DFT results

a free-standing (010) film of 8 cation layers cut from antipolar orthorhombic (Pbca) Hf0.5Zr0.5O2, indexed on a 10.0 × 5.2 × 5.1 Å cell, Hf and Zr in alternate planes, bare by r2SCAN+rVV10 (remark: the same calculation in HSE06 missed its lab check; the k-mesh can miss a band edge) -> ionisation energy (from the bulk band edge, face with the higher vacuum level) 9.15 eV, ionisation energy (from the bulk band edge, face with the lower vacuum level) 8.18 eV
isolated slab with 6 metal-atom layers built from bulk P21/c ZrO2 in the (010) orientation, adsorbate density 1 HCl/27 Å² on each face by one-shot HSE06 on r2SCAN+rVV10 orbitals and geometries (remark: this method missed its lab check; sensitive to the arrangement of H; the k-mesh can miss a band edge) -> ionisation energy (from the bulk band edge, mean of both faces) 9.10 eV
a free-standing (010) film of 6 cation layers cut from monoclinic (P21/c) HfO2, with 1 HCl taken up on each face per 26 Å² cell by r2SCAN+rVV10 (remark: not checked against measurements; sensitive to the arrangement of H; the k-mesh can miss a band edge) -> ionisation energy (mean of both faces) 7.94 eV, electron affinity (mean of both faces) 3.66 eV, calculated band gap (counting any surface states) 4.29 eV